* hexagonal gallium(III) nitride, O–Mn complex (O_N–Mn_Ga), charge state 0, total spin 5/2, point group approx. Cs: HSE06 net spin on all the Ga atoms 0.10 electrons, net spin on all the Mn atoms 4.59 electrons, net spin on all the N atoms 0.25 electrons, net spin on all the O atoms 0.07 electrons